Formula; Space group; Functional; Remark; Energy relative to the composition-weighted average of Na2SnO3 and Li2SnO3 in their C2/c forms [meV per atom]
ordered Na1.5Li0.5SnO3; P1, #1; DFT-LDA; doubtful: the cell and its end members may not have kept one structure; 15.47